Computed values

When B diffusion along the Σ3 (111)[1-10] symmetric tilt grain boundary in bcc Mo is calculated with r2SCAN meta-GGA (remark: this method missed its lab check), the barrier to interstitial diffusion of B along [1-10] is 1.87 eV and the barrier to interstitial diffusion of B along [11-2] is 1.91 eV.